With optPBE-vdW, we obtain for the Co2Ag2Cu(001) surface in C2/m, No. 12 (16.6 Å thin film) a net magnetic moment of 0.64 μB/atom.